DFT results

Ag4Bi in #68 / DFT (r2SCAN) / volume: 21 Å³ per atom
Si4Sn in #8, -0.5% biaxial strain in the (010) plane / DFT-PBE (remark: doubtful: the k-points may have missed a band edge, or a crossing of bands) / calculated band gap: 0.3 eV